Q: What does r²SCAN give for O6Si2Zr (#15)?
A: The bulk modulus is 100 GPa.

Q: What does r²SCAN give for ordered Zr1.5Ti0.5Zn (#123)?
A: The bulk modulus is 105 GPa.

Q: What does r²SCAN give for MnBe2 (P63/mmc)?
A: The bulk modulus is 104 GPa.

Q: What does r²SCAN give for Mg2Pd4Cu2B (I4/mmm)?
A: The bulk modulus is 143 GPa.

Q: What does r²SCAN give for Ag2Se3Si (#14)?
A: The bulk modulus is 36 GPa.

Q: What does r²SCAN give for Al4Co3 (#166)?
A: The bulk modulus is 135 GPa.

Q: What does r²SCAN give for Au2GeTe (#166)?
A: The bulk modulus is 91 GPa.

Q: What does r2SCAN+U give for Ba2MnO3 (C2/c)?
A: The bulk modulus is 75 GPa.

Q: What does r²SCAN give for Bi2Pd9Sb (#123)?
A: The bulk modulus is 144 GPa.

Task: estimate the r²SCAN result for Ag3Ca4Ga (#123).
Answer: bulk modulus 41 GPa

Task: estimate the r²SCAN result for AlCo6Mn5 (#65).
Answer: bulk modulus 204 GPa

Task: estimate the r²SCAN result for CInV2 (#194).
Answer: bulk modulus 166 GPa

Q: What does r²SCAN give for B6NbTi2 (#191)?
A: The bulk modulus is 274 GPa.

Q: What does r2SCAN+rVV10 give for As3S6Sc (#11)?
A: The bulk modulus is 29 GPa.

Task: estimate the r²SCAN result for FNbO3Zn (#12).
Answer: bulk modulus 137 GPa

Task: estimate the r²SCAN result for CoGe4Rh2 (#12).
Answer: bulk modulus 126 GPa